[GGA-PBEsol] In2AlGaS4 (Cm): E_form = -0.7 eV per atom
[LDA] Mg3Ga3Si2TaO14 (#150) (remark: doubtful: it includes the strain energy of another functional's geometry): E_form = -2.9 eV per atom
[MS2] Rb2AsPS4 (P1) (remark: doubtful: it includes the strain energy of another functional's geometry): E_form = -0.7 eV per atom
[GGA-PBEsol] LiZn2AlS4 (#121): E_form = -1.1 eV per atom
[r²SCAN+D3(BJ)-ATM] AgGaSe2 (#115): E_form = -0.5 eV per atom; vs experiment: AgGaSe2 (I-42d): formation enthalpy = -239.4 kJ/mol (298 K, EMF)
[SOGGA11] SrAu2Ga (R-3m): E_form = -0.5 eV per atom
[r²SCAN] Lu2S2Te (Immm): E_form = -2.1 eV per atom
[r²SCAN] Mg6HfO8 (#225): E_form = -3.0 eV per atom
[SOGGA] Li6PO5F (#216): E_form = -2.3 eV per atom
[SevenNet-0 (machine-learned potential)] HfZrTiSe6 (#156) (remark: doubtful: it includes the strain energy of another functional's geometry): E_form = -1.3 eV per atom
[GGA-PBEsol] Na2InAlSe4 (#82): E_form = -0.9 eV per atom
[SCAN+rVV10] GaVO4 (#63): E_form = -2.4 eV per atom
[optB88-vdW] NiRh2Zn3 (#123): E_form = -0.3 eV per atom
[SOGGA] AlZrZn2 (#123): E_form = -0.2 eV per atom
[r²SCAN] Hf2TaAu (#123): E_form = -0.3 eV per atom
[GGA-PBEsol] SrPdCu2 (#166): E_form = -0.2 eV per atom